## C6H28N6S6Pb2 in P-1
DFT (r2SCAN) results
remark: doubtful: the cell isn't fully relaxed
calculated band gap: 2.07 eV